DFT results

YRhAl₄ in Cmcm, #63; DFT (r2SCAN); L*: 80; CIELAB red-green coordinate a*: 2; CIELAB b*: 1; CIELAB chroma C*: 2
Bi₆AuO₁₂ in R-3, #148; DFT (r2SCAN); bare plasma frequency ωpl: 0.79 eV; rms Fermi velocity ⟨v_F²⟩^(1/2): 0.96 ×10⁵ m/s; interconnect figure of merit ρλ: 82.0 ×10⁻¹⁶ Ω m²; lowest plasma frequency ωp: 0.76 eV; ħω_p (max): 0.81 eV; ρ × λ (best axis): 79.4 ×10⁻¹⁶ Ω m²
La₈PtAs₃Te₄ in R-3m, #166; r²SCAN+rVV10; mean atomic volume: 31.5 Å³/atom
K₃NpBr₆ in P2₁/c, #14; r²SCAN+U; calculated minimum direct band gap: 2.85 eV; calculated band gap in the presence of spin-orbit coupling: 2.69 eV
Mg₂CuZn in P4/mmm, #123; DFT (r2SCAN); unscreened free-carrier plasma energy ħω_p: 8.13 eV; lowest bulk plasmon energy: 12.39 eV; −ε1/ε2 at 633 nm: 2.2; opaque-surface solar absorptance α_sol: 16 %; daylight transmission at 10 nm thickness: 21 %; spectral extent of optical hyperbolicity: 0.00 eV
Rb₂BiHBr₆ in Cm, #8; r²SCAN+rVV10 shifted to the HSE06 gap; principal refractive index at 589 nm (62° from a): 1.97; n (E ∥ b, λ = 589 nm): 2.01; index of refraction at 589 nm for light polarized 19° from the c-axis: 2.16
ordered Ge₀.₀₆₂₅Si₀.₉₃₇₅ in P1, #1; r²SCAN shifted to the HSE06 gap; calculated energy difference ΔE (absorption onset minus band gap): 1.84 eV; optical absorption edge at 10 μm⁻¹ (direct transitions only): 3.18 eV; direct contribution to the absorption coefficient at 589 nm: 0.061 per μm; ideal PCE at 0.5 μm absorber thickness (direct transitions only): 3.1 %
Na₂AsS₂ in C2/m, #12; DFT (r2SCAN); arsenic 4s occupation number per atom: 1.7; normalized first moment of the occupied As 4s projected density of states about EF: -11.91 eV; arsenic 4p occupation number per atom: 3.0; sulfur 3p occupation number per atom: 4.9; normalized first moment of the occupied S 3p projected density of states about EF: -3.62 eV
Cs2AgYF6 in Fm-3m; r²SCAN + spin-orbit coupling; VB spin splitting: 0.00 meV; k-linear spin-splitting coefficient of the valence band: 0.00 eV Å; magnitude of the conduction-band spin splitting: 0.00 meV; conduction-band spin-splitting coefficient α: 0.00 eV Å
Cs₃Ca₂PuCl₉ in P-3m1, #164; r²SCAN+U; average QTAIM charge of Cs: 0.89 e; average QTAIM charge of Ca: 1.59 e; average QTAIM charge of Pu: 1.58 e; average QTAIM charge of Cl: -0.83 e
La₄SbP₂Se in P2/m, #10, 121Sb Mössbauer effect; r²SCAN+rVV10; Sb IS vs. InSb: 1.02 mm/s; nuclear quadrupole coupling constant of antimony: -0.53 mm/s; Vzz at the Sb nucleus: 1.21 ×10²¹ V/m²; Sb quadrupolar asymmetry parameter ηQ: 0.47
Sc₄NiAg₃ in P4/mmm, #123; DFT (r2SCAN); Re(ε) at 633 nm: -1.7; optical dielectric constant (imaginary part, 633 nm): 6.7
LaNi₅Al₇ in Imm2, #44; DFT (r2SCAN); La 5d projected DOS at the Fermi level (states/eV per La atom): 0.53; La 4f projected DOS at the Fermi level (states/eV per La atom): 0.042; Ni 3d projected DOS at the Fermi level (states/eV per Ni atom): 0.41; Al 3p projected DOS at the Fermi level (states/eV per Al atom): 0.22
NbCuSi in Pnma; DFT (r2SCAN); Vzz at the Nb nucleus: 3.13 ×10²¹ V/m²; Nb quadrupolar asymmetry parameter ηQ: 0.64; magnitude of the Nb quadrupole coupling constant: 24.2 MHz; highest ν_NQR(Nb): 3.90 MHz; Vzz at the Cu nucleus: 0.78 ×10²¹ V/m²; Cu quadrupolar asymmetry parameter ηQ: 0.88
Ba₂CeAg₂Se₅ in C2/m, #12; r²SCAN+rVV10; Vzz at the Ag nucleus: 4.45 ×10²¹ V/m²; Ag quadrupolar asymmetry parameter ηQ: 0.12; Vzz at the Ba nucleus: 7.08 ×10²¹ V/m²; Ba quadrupolar asymmetry parameter ηQ: 0.08; magnitude of the Ba quadrupole coupling constant: 40.4 MHz; highest ν_NQR(Ba): 20.2 MHz
BaRh3Zn2 in P6/mmm; DFT (r2SCAN); Vzz at the Ba nucleus: 7.50 ×10²¹ V/m²; Ba quadrupolar asymmetry parameter ηQ: 0.00; magnitude of the Ba quadrupole coupling constant: 42.8 MHz; highest ν_NQR(Ba): 21.4 MHz; Vzz at the Rh nucleus: -7.40 ×10²¹ V/m²; Rh quadrupolar asymmetry parameter ηQ: 0.88